First-principles data

PET-OMat-S (machine-learned potential) gives Pd5PtCu4 (P2/m, No. 10) a volume per atom of 14.1 Å³ per atom.
PET-OMat-S (machine-learned potential) predicts that PtPd5Cu6 (Cmmm, No. 65) has a G_VRH of 42.71 GPa, a VRH-averaged elastic modulus E of 117.4 GPa, a Poisson's ratio νH in the Hill approximation of 0.374, a longitudinal wave speed cL in a polycrystal of 4.343 km/s, a shear sound speed (polycrystalline) of 1.949 km/s and a ΘD (elastic) of 273.9 K.
LDA predicts that Y2Pd5Si2 (P4/mmm, No. 123) has a density of states within about 0.4 eV of the Fermi energy of 0.342 states/eV per atom.
PBEsol gives the (010) surface plane of BaPd2Al5 (Immm, No. 71) (18.3 Å film) a calculated bandgap of 0.00 eV.
LDA predicts that the (100) surface of MgY2Ga2 (P4/mbm) (14.6 Å film) (remark: doubtful: it includes the strain energy of another functional's geometry) has a specific surface energy of 1.50 J m⁻².
r2SCAN gives the (100) surface plane of NbVB (I4/mmm, No. 139) (6.6 Å film) a density of states within about 0.2 eV of the Fermi energy of 0.779 states/eV per atom.
DSH predicts that a Cd substitutional on Mg in antifluorite Mg2C (1 in 32) has a calculated maximum bandgap in the neighbourhood of the Fermi energy of 1.606 eV and a calculated HOMO-LUMO gap of 1.606 eV.
HSE06 gives the (100) surface plane of BaFeRhAs2 (I-4m2, No. 119) (4.0 Å film) a largest local spin magnetic moment μ_spin of 3.193 Bohr magnetons.
r2SCAN gives the (100) surface plane of VPd5 (Cmmm, No. 65) (7.7 Å film) (remark: doubtful) a density of states within about 0.2 eV of the Fermi energy of 0.995 states/eV per atom.
HSE06 gives neutral Sn on the Se site (site 1 of 3) in Cd4SnSe5 (C2/m, No. 12) (30-atom cell) a density of states within about 0.4 eV of the Fermi energy of 0.143 states/eV per atom.
PBEsol predicts that RhNiCuGa (F-43m, No. 216) has a single-crystal elastic constant C44 of 112.5 GPa, a Poisson's ratio νH in the Hill approximation of 0.350, a longitudinal wave speed cL in a polycrystal of 5.429 km/s, a shear sound speed (polycrystalline) of 2.610 km/s and a ΘD (elastic) of 379.9 K.
HSE06 predicts that neutral Sb on the As site in HfZrSbAs (P6_3mc, No. 186) (32-atom cell, from the pure elements) (remark: doubtful: it includes the strain energy of another functional's geometry) has a ΔEf of 1.53 eV.
SOGGA gives a Bi substitutional on Te (site 4 of 5) in Hg3Zn2Te5 (Cm, No. 8) (1 in 15) (remark: doubtful: it includes the strain energy of another functional's geometry) an energy of substitution of 1.37 eV.
mBEEF predicts that the (010) surface of AuAsTe (Cm) (10.0 Å film) has a density of states within about 0.2 eV of the Fermi energy of 0.368 states/eV per atom.
HSE06 predicts that the (110) surface plane of Lu2ZrO5 (Cmcm, No. 63) (7.6 Å film) has an electron affinity χ of 1.52 eV.
HISS gives Ti5Sn3 (P63/mcm) a density of states within about 0.4 eV of the Fermi energy of 0.448 states/eV per atom.